DFT results

Calculations on MnNi4 in I4/mmm with DFT (PBEsol) yield a density of states N(E) averaged over approximately EF ± 0.2 eV of 1.532 states/eV per atom, a spin polarization P close to the Fermi level of -48.67 % and a maximum spin magnetic moment on a single atom of 2.976 μ_B. Experimentally, Ni0.8Mn0.2 (alloy) has an ordered moment of 0.98 μB (for Mn, 96 K, in 20 kOe field, neutron diffuse scattering).

Calculations on Hg in P6/mmm (+0.8% uniaxial strain along [0001]) with DFT-LDA (remark: doubtful) yield a density of states N(E) averaged over approximately EF ± 0.2 eV of 0.168 states/eV per atom.

Calculations on Al4NAsSb2 in R3m (in the Ga4NAsSb2 lattice) with DFT-LDA yield a density of states N(E) averaged over approximately EF ± 0.2 eV of 0.190 states/eV per atom.

With DFT-LDA, we obtain for TaPdGe in P4/nmm a density of states N(E) averaged over approximately EF ± 0.2 eV of 0.658 states/eV per atom.

With DFT (PBEsol), we obtain for CaPb2 in P63/mmc (-3% biaxial strain parallel to (0001)) a density of states N(E) averaged over approximately EF ± 0.2 eV of 0.487 states/eV per atom, an E(ε) − E(0) of 19.64 meV per atom and an avg. in-plane stress (+ = tension) of -2.756 GPa.

With vdW-DF-C09, we obtain for FeCr2S2Se2 in C2/m (-1.6% biaxial strain parallel to (001)) a density of states N(E) averaged over approximately EF ± 0.2 eV of 0.573 states/eV per atom, a spin polarization P close to the Fermi level of 75.17 % and a maximum spin magnetic moment on a single atom of 2.899 μ_B.

With PW91, we obtain for B2 CoAl a density of states N(E) averaged over approximately EF ± 0.2 eV of 0.390 states/eV per atom and a mean Fermi speed of 3.363 10⁵ m/s.

Calculations on AgNbP2 in R-3m with DFT-LDA yield a density of states N(E) averaged over approximately EF ± 0.2 eV of 0.375 states/eV per atom and a mean Fermi speed of 3.516 10⁵ m/s.

With DFT (PBE), we obtain for Li2NbOsO6 in R3 (-2.4% biaxial strain in the (0001) plane) a density of states N(E) averaged over approximately EF ± 0.2 eV of 0.360 states/eV per atom, a spin polarization P close to the Fermi level of 41.88 %, a maximum spin magnetic moment on a single atom of 1.567 μ_B, an E(ε) − E(0) of 9.029 meV per atom and an avg. in-plane stress (+ = tension) of -5.446 GPa.

Calculations on Na2Zn in I4/mcm with DFT-LDA yield a density of states N(E) averaged over approximately EF ± 0.2 eV of 0.429 states/eV per atom.

With r2SCAN meta-GGA, we obtain for GdYSi4 in I-4m2 a density of states N(E) averaged over approximately EF ± 0.2 eV of 0.393 states/eV per atom, a spin polarization P close to the Fermi level of -0.09 % and a maximum spin magnetic moment on a single atom of 6.789 μ_B.

With DFT (PBEsol), we obtain for Hf2Au in I4/mmm (-0.75% [100] uniaxial strain) a density of states N(E) averaged over approximately EF ± 0.2 eV of 0.357 states/eV per atom, a mean Fermi speed of 5.007 10⁵ m/s, an E(ε) − E(0) of 0.467 meV per atom and a σ (uniaxial, tension positive) of -1.054 GPa.

Calculations on CoNiSi4 in P4/mmm (-2.4% uniaxial strain along [100]) with DFT (PBE) yield a density of states N(E) averaged over approximately EF ± 0.2 eV of 0.176 states/eV per atom.

Calculations on MoN in P-62m with DFT (PBEsol) yield a density of states N(E) averaged over approximately EF ± 0.2 eV of 0.815 states/eV per atom.

With PBE+D3(BJ), we obtain for NbWS3Se in P3m1 (ε_biax = -2.4% in the (0001) plane, all other strains zero) a density of states N(E) averaged over approximately EF ± 0.2 eV of 0.433 states/eV per atom.

With DFT (PBE), we obtain for Cu2NF in P-4m2 (-2.4% biaxial strain parallel to (001)) a density of states N(E) averaged over approximately EF ± 0.2 eV of 0.327 states/eV per atom, a mean Fermi speed of 3.421 10⁵ m/s, an E(ε) − E(0) of 6.511 meV per atom and an avg. in-plane stress (+ = tension) of -3.357 GPa.